DFT results

At the HISS level, the (11-20) surface of Ta2RuNiSi2 (space group R3m) (10.2 Å film) (remark: doubtful: it includes the strain energy of another functional's geometry) shows a surface energy per unit area of 2.82 J m⁻². According to DFT-PBEsol, a neutral $\mathrm{Va_{Au}}$ center in Y$_{2}$AuCuSi$_{2}$ (space group P$\bar{6}$m2) (24-atom host supercell, chemical potentials taken from the elemental phases) has a formation energy E$_{f}$ of 1.85 eV. According to DFT (r2SCAN), the (110) surface of Ir3Co4Pt (space group P4mm) (5.6 Å film) has a density of states N(E) averaged over approximately E$_{F}$ ± 0.2 eV of 0.964 states/eV per atom, a spin polarisation near the Fermi level of -29.17 % and a largest atomic spin magnetic moment of 2.196 μ_B. According to BEEF-vdW, a (100) film of CdCoOS (about 11 Å thick (on the ordered crystal's own axes), with Ca for the outermost Cd) (remark: doubtful: the cells may differ in a second way, such as a distortion that only some of them made, so their differences needn't come from the stated change) has a density of states N(E) averaged over approximately E$_{F}$ ± 0.2 eV of 0.322 states/eV per atom, a spin polarisation near the Fermi level of -91.32 % and a largest atomic spin magnetic moment of 2.289 μ_B. According to SevenNet-l3i5 (machine-learned potential), Mg$_{4}$Pt$_{4}$Zn$_{3}$In (space group P$\bar{4}$3m) has a v$_{t}$ (polycrystal) of 0.974 km s⁻¹ and an elastic Debye temperature θ$_{D}$ of 122.4 K. According to DFT-PBEsol, a $\mathrm{Re_{Ga}}$ center in chalcopyrite CuGaS$_{2}$ (on 1 of 8 sublattice sites) (remark: doubtful: two programs disagree under PBEsol) has an energy of substitution of 3.13 eV. According to WC, Mo$_{4}$Rh$_{5}$Zn (space group P4/mmm) has a density of states N(E) averaged over approximately E$_{F}$ ± 0.2 eV of 0.564 states/eV per atom. According to PET-OMat-S (machine-learned potential), FePt2 (space group I41/amd) has a V/N of 13.9 Å³/atom.